Au4In4TeSe7 (Pm) was studied in MACE-MPA-0+D3(BJ) (machine-learned potential), where its Hill-averaged shear modulus G<sub>H</sub> equals 8.51 GPa, its VRH Young's modulus equals 23.06 GPa, its largest normal-mode wavenumber at the simulation cell's Brillouin-zone center equals 223.7 cm⁻¹, its ΔE<sub>mix</sub> vs. I-42m AuInTe<sub>2</sub> and I-42m AuInSe<sub>2</sub> equals 1.644 meV atom⁻¹, its ν<sub>H</sub> equals 0.355 and its polycrystalline longitudinal sound velocity equals 2.337 km s⁻¹.